{"formula": "WRu2Ni", "sg": "P4/mmm", "xc": "MACE-MPA-0 (machine-learned potential)", "G_Hill [GPa]": 145.1, "VRH Young's modulus [GPa]": 377.8, "C11 [GPa]": 502.2, "C12 [GPa]": 213.9, "C13 [GPa]": 255.2, "C33 [GPa]": 406.6}